Q: What does GGA-PBEsol give for NbNiSi (I4/mmm) (on the lattice of ZrNiSi)?
A: The ρ0λ along c is 10.40 10⁻¹⁶ Ω m².

Task: estimate the GGA-PBEsol result for CdAlInSeTe3 (P1) (remark: doubtful).
Answer: mean electronic dielectric constant ε∞ 9.109 and mean long-wavelength refractive index 3.018